Computed values

formula  space group  theory  result
EuSbO$_{2}$Cl  Cmcm  r2SCAN+U  Curie temperature 1.6 K; mean-field ordering temperature 2.0 K; Weiss temperature 2.0 K; spin-wave bandwidth 0.25 meV
HfTiMn  Imma  r²SCAN  Curie temperature 472 K; mean-field ordering temperature 539 K; Weiss temperature 539 K
Y$_{9}$Al$_{3}$N$_{2}$  P$\bar{3}$m1  r²SCAN  Curie temperature 9.8 K
Ba$_{4}$TaP$_{4}$  P4$_{2}$/nmc  r²SCAN  Curie temperature 53 K; mean-field ordering temperature 86 K; Weiss temperature 86 K; spin-wave bandwidth 306 meV
La$_{4}$SiSbN  Cmcm  r²SCAN  Curie temperature 181 K; mean-field ordering temperature 263 K; Weiss temperature 263 K; spin-wave bandwidth 176 meV
BaSrNiO$_{4}$  I4mm  r²SCAN  Curie temperature 332 K